[RPBE] H-decorated Σ9 (114)[1-10] symmetric tilt grain boundary in fcc Ir, solute coverage 0.8 atoms/nm² (remark: the same calculation in r2SCAN missed its lab check; a lower structure may exist): most negative segregation energy among the sites, from the most stable site in bulk Ir (negative = attractive) = -0.71 eV
[r2SCAN+rVV10] bare Co(0001) surface, surface Co atom (bonded to 9 Co, and to Al of the adsorbate; 0.1 Å below the adsorbate-free surface's top heavy atom; one of 2 alike) beside the adsorbed product of the step AlCl3 → AlCl2* + Cl*, adsorbate coverage of 1.19 per nm² (remark: the product may have lower forms): shortest Co-Co bond distance = 2.36 Å, maximum bond distance r_max(Co–Co) = 2.56 Å, surface–adsorbate Co–Al bond length = 2.28 Å
[LAK] a Ti vacancy in a stack of monoclinic HfO2(010) between TiN(001) electrodes with 7.5 more O per nm², 4.4 Å inside the electrode from interface 1, at a site bonded to 6 N, 9.4×10¹³ per cm² (remark: one site in one model; not checked against measurements): formation energy (EF = electrode Fermi level, μ_Ti from hcp Ti) = 3.04 eV
[r2SCAN+rVV10] hydroxylated wurtzite ZnO(0001) surface with 5.6 OH per nm² in bridge sites, surface O atom (bonded to H and Zn, and to Al of the adsorbate; donating an H bond to O; 0.6 Å above the adsorbate-free surface's top heavy atom) beside reacted AlEt3 (split into C4H10Al (on O) and C2H5 (on Zn)), adsorbate coverage of 0.92 per nm² (remark: the slab has an unscreened polarization field; other products may be lower): r(O-H) = 1.00 Å, r(O-Zn) = 1.98 Å, surface–adsorbate O–Al bond length = 1.77 Å, H···O hydrogen-bond length (as donor) = 1.66 Å
[PBEsol on rescaled r2SCAN geometries] ruthenium metal (P6_3/mmc), interstitial-interstitial C–H complex, supercell of 96 sites, d(C–H) = 5.16 Å, no host neighbors in common, CN(C–Ru) = 6, CN(H–Ru) = 6 (remark: not checked against measurements): pair binding energy (positive when binding is favorable) = -0.007 eV
[r2SCAN] hafnium (P6_3/mmc), vacancy-assisted magnesium migration, on the Hf sublattice, in a pair with one Hf vacancy (remark: this method missed its lab check on differences between solutes): activation energy of diffusion with equilibrium vacancies = 3.50 eV, diffusion activation energy at constant vacancy concentration = 0.98 eV
[PBEsol + non-self-consistent spin-orbit coupling on rescaled r2SCAN geometries] palladium silicide (P-62m), freestanding 0.32-nm-thick (11-20)-oriented thin film, [0001] transport at 300 K, asymmetrically terminated film of 5 atomic planes, Pd outermost on top with the next Pd plane 0.44 Å below the cut (remark: not checked against measurements): Sharvin conductance per unit width with EF shifted by +0.1 eV = 1.59 G₀/nm
[r2SCAN] amorphous In-Zn oxide (In:Zn = 1:1), O atom (bonded to 3 In and 1 Zn; 2.89 Å from the defect) at an O vacancy (charge +2; the missing O was bonded to 2 In and 2 Zn; nearest metals In at 2.1 Å, In at 2.2 Å, Zn at 2.4 Å, Zn at 2.7 Å and Zn at 3.3 Å) (remark: not checked against measurements; a learned potential made the glass; without the cell's charged background, about 0.2 eV higher per unit of positive charge; with the core hole its sign may differ): O 1s XPS binding energy shift (initial-state approximation) referenced to the mean of all O sites in the defect-free film = -0.04 eV, O 1s binding energy shift without final-state effects, relative to the same atom in the absence of the defect = 0.31 eV
[LDA on r2SCAN+rVV10 geometries] a free-standing (101) film of 6 cation layers cut from tetragonal (P42/nmc) HfO2, indexed on a 3.6 × 3.6 × 5.2 Å cell, with 2 H2O taken up on each face, doped with 1 La for Hf and 1 interstitial H per 45 Å² cell, dopants in the outermost cation layer at the face with the lower vacuum level before doping (remark: the same calculation in r2SCAN+rVV10 missed its lab check; includes the doped film's leaving its phase): energy change on moving La from the middle of the film to the given site (negative if favorable) = -1.809 eV per La
[r2SCAN with semicore states] amorphous indium gallium zinc oxide with an atomic ratio of In:Ga:Zn = 1:1:2, In atom (bonded to 6 O at 2.11 to 2.39 Å), quenched sample no. 7, free of defects (remark: such values missed their lab check, which had only other elements; a learned potential made the glass): quadrupole coupling constant C_Q of ¹¹⁵In = -135 MHz
[BEEF-vdW on rev-vdW-DF2 geometries] clean GaN(10-10), ordered monolayer of the thiol C7H8S (R-SH → RS* + H*, R = benzyl, H* on a surface anion), areal density 2.43 nm⁻², 2-molecule supercell (remark: this kind of calculation missed its lab check; such changes were mostly too negative): work function change upon coating (vacuum level shift, no band bending) = -0.26 eV
[r2SCAN] excess hydrogen atom in a-Ti47N33O20, averaged over supercells, rate-determining saddle of the easiest path percolating through the periodic cell (remark: a learned potential made the glass): H–host nearest-neighbor distance = 1.63 Å, number of host atoms coordinating H = 3.3